First-principles data

1. Si dangling bond (backed by two O and one Si) with added NH2 near the interface of SiO2 on Si0.75Ge0.25(110) strained to Si, depth in a-SiO₂ = 1.4 Å, relative to interface 1: HISS (remark: one site in one model; shallow levels aren't counted; a lower structure may be missing) stable charge across the gap of Si0.75Ge0.25 0.00 e